DFT results

| formula | space group | case | method | remark | result |
|---|---|---|---|---|---|
| bixbyite In2O3 | Ia-3 | P on O's site, charge +3, P relaxed off the site, like an interstitial beside a vacancy | DFT (PBEsol) | - | d(P–O) for the 2 closest O neighboring P or its starting site 1.64 Å; longitudinal force constant between P and each of the 2 nearest O atoms neighboring it or its starting site 19.5 eV/Å²; shortest P–In distance among the neighbors of P and of its initial site 2.46 Å; longitudinal spring constant between phosphorus and its nearest indium atom among the neighbors of its relaxed and initial positions 8.8 eV/Å²; distance r(P–In) to the 2nd nearest of the In atoms adjacent to P or to its site before relaxation 2.75 Å; P–In bond-stretching force constant k (2nd closest In among the neighbours of P and of its original site) 3.6 eV/Å² |
| 2H-MoTe2 | No. 194 | substitutional sodium on the molybdenum site (Na_Mo) | HSE06 hybrid DFT | - | zero-phonon energy for hole capture at a centre of charge -2 0.65 eV; reorganisation energy λ for hole capture by a centre of charge -2 0.06 eV; PL peak position for radiative hole capture by the -2 charge state 0.59 eV; full width at half maximum of the emission band at 300 K for hole capture at charge -2 0.14 eV |
| Al3Zr | I4/mmm | free-standing 0.94 nm diameter [100] nanowire, D023 structure, 16 atoms per repeat, as Al12Zr4 | PBEsol on rescaled r²SCAN geometries | its moments gain little, and may vanish with more k-points | max. site magnetic moment 0.07 Bohr magnetons; minimum atomic magnetic moment m_min (negative when opposite to the largest moment) 0.00 Bohr magnetons; sum of local magnetic moments per 16-atom cell 0.22 Bohr magnetons |
| amorphous InGaZnO_x (In/Ga/Zn molar ratio 1/3/2) | - | O atom (bonded to 1 In, 1 Ga and 1 Zn at 1.88 to 2.08 Å), defect-free, melt-quenched sample 8 | r²SCAN with semicore states | such values missed their lab check; a learned potential made the glass | ¹⁷O C_Q 2.89 MHz |